{"formula": "Ca2N2S", "sg": "C2/c", "xc": "r2SCAN", "rms atomic displacement of calcium per Cartesian direction at 298 K [angstrom]": 0.100, "rms atomic displacement of nitrogen per Cartesian direction at 298 K [angstrom]": 0.114, "rms atomic displacement of sulfur per Cartesian direction at 298 K [angstrom]": 0.089}